{"compound": "adsorbate-free Ir(111) surface", "system": "ordered monolayer of the carboxylic acid C7H5F9O2 (R-COOH → RCOO* + ½ H2, R = 1H,1H,2H,2H-perfluorohexyl), 2.24 × 10¹⁴ molecules/cm², 1 per cell", "method": "BEEF-vdW on rev-vdW-DF2 geometries", "remark": "not checked against measurements", "work function of the bare surface [eV]": 5.72}
{"compound": "orthorhombic HfO2", "space_group": "Pca2_1", "system": "F_O-N_O associate, charge +1, spin 1/2, on the O site with 3 Hf at a mean 2.10 Å and the O site with 3 Hf at a mean 2.10 Å, about C1 symmetry, nucleus: Hf with 1 N at 2.10 Å and 6 O at 2.13 to 2.22 Å, 2.1 Å from the atom with the most spin", "method": "HSE06", "remark": "the electron may be partly the host's own; the isotropic part lacks core polarization", "¹⁷⁷Hf Fermi contact hyperfine interaction [MHz]": -24.6, "dipolar ¹⁷⁷Hf hyperfine coupling constant T (A∥ = a_iso + 2T) [MHz]": 0.68}
{"compound": "amorphous In-Ga oxide (In:Ga = 1:2)", "system": "O atom (bonded to 2 In and 1 Ga; 3.56 Å from the defect) at an O vacancy (charge +2; the missing O was bonded to 2 In and 1 Ga; nearest metals In at 2.1 Å, Ga at 2.2 Å, In at 2.5 Å, In at 2.9 Å and In at 3.1 Å)", "method": "r2SCAN", "remark": "such values missed their lab check; a learned potential made the glass; includes a lasting rearrangement of the glass", "¹⁷O quadrupolar coupling constant C_Q [MHz]": 5.50, "ηQ": 0.18}
{"compound": "reaction N2H4* → 2 NH2* on Rh(111) precovered with 1.9 (EtCp) per nm²", "system": "supercell area of 1.57 nm²", "method": "harmonic transition-state theory on optB88-vdW//rev-vdW-DF2", "remark": "the same calculation in rev-vdW-DF2 missed its lab check on clean surfaces' barriers; any barrier to entering the layer is left out", "log10 of the reactive sticking coefficient at 300 °C, neglecting site blocking by the layer": 0.0}
{"compound": "F/1T-PtS2 monolayer (single adatom)", "method": "rev-vdW-DF2", "remark": "not checked against measurements", "adsorption energy relative to the free atom (negative = bound) [eV]": -2.097}
{"compound": "tetragonal ordered Mg0.5Zn0.5Se", "space_group": "P-4m2", "system": "point defect Fe_Mg, alloy with an ordered atomic arrangement", "method": "DD-RSH-CAM", "remark": "less sure for a partly filled d or f shell; this method missed its lab check", "(+/0) level relative to the valence band maximum [eV]": 0.95, "(+/0) level's depth below the conduction band minimum [eV]": 2.80}
{"compound": "hexagonal La2O3", "space_group": "P-3m1", "system": "point defect Sn_La, total spin moment of 0 μB in the +1 charge state and 1 μB in the 0 charge state, with a metastable structure in the 0 charge state", "method": "r2SCAN", "remark": "one charge is never the lowest (negative U); one vibration describes it poorly; the host also self-traps holes; such values missed their lab check", "luminescence band width at 0 K for capture of a hole by the defect with charge 0 [eV]": 0.41}
{"compound": "Ni2Si", "space_group": "Pnma", "system": "randomly placed Si vacancies, 12.0 per 100 lattice sites, or 36% of the Si sites, begun with parallel moments, atoms at rest, averaged over directions", "method": "r2SCAN + Kubo-Greenwood on PBEsol geometries", "remark": "the lattice partly rebuilt itself on relaxing; not fully relaxed; this functional tends to overestimate metals' moments", "residual resistivity ρ_↑ of the spin channel parallel to the initial magnetic moments [μΩ cm]": 200, "spin-resolved residual resistivity for spin opposite to the starting magnetization [μΩ cm]": 220}
{"compound": "pristine GaN(10-10)", "system": "one impact of a neutral 15 eV Ar atom, normal impact, line of incidence missing the top N by 1.79 Å and the Ga 0.3 Å below the top by 1.80 Å, substrate at 0 K, z measured downward from the highest host atom, z < 0 above", "method": "r2SCAN molecular dynamics", "remark": "one trajectory, not a mean", "projectile KE after 63.2 fs [eV]": 1.53, "projectile KE after 79.8 fs [eV]": 3.57, "projectile KE after 93.9 fs [eV]": 4.13, "projectile KE after 107.9 fs [eV]": 4.23, "projectile KE after 121.9 fs [eV]": 4.23}
{"compound": "Ga on Si's site near the interface of SiO2 on Si3N4", "system": "1.1 Å into the amorphous SiO2 from interface 2, at a site bonded to 1 N + 3 O", "method": "HSE06", "remark": "one site in one model", "integrated spin density in charge state -1 [μB]": 0.00, "d(Ga–O), shortest bond of the Ga atom, q = -1 [Å]": 1.814, "atomic charge of Ga in the intrinsic atomic orbital basis, charge state -1 [e]": 1.12}
{"compound": "homogeneous gas reaction in which WOF4 and In(CH3)3 swap ligands to yield WO(CH3)F3 and In(CH3)2F", "method": "transition-state theory with Eckart tunneling on PBE0-D3(BJ)//ωB97X-D3(BJ)", "remark": "not checked against measurements", "log₁₀ of the rate coefficient in cm³ molecule⁻¹ s⁻¹ at 100 °C in the high-pressure limit": -17.7, "log₁₀ of the rate coefficient in cm³ molecule⁻¹ s⁻¹ at 200 °C in the high-pressure limit": -17.1, "log₁₀ of the rate coefficient in cm³ molecule⁻¹ s⁻¹ at 300 °C in the high-pressure limit": -16.7, "log₁₀ of the rate coefficient in cm³ molecule⁻¹ s⁻¹ at 400 °C in the high-pressure limit": -16.4}
{"compound": "rock salt MgO", "system": "vanadium-for-Mg substitution, charge +1, spin 1, about D4h symmetry, nucleus: V with 6 O at 2.02 to 2.08 Å, part of the defect and with the most spin", "method": "HSE06", "remark": "transition-metal guests' couplings missed their lab check; the orbital term is left out, and may be large", "⁵¹V isotropic HFCC [MHz]": -128, "dipolar ⁵¹V hyperfine coupling T (A∥ = a_iso + 2T) [MHz]": 53.4}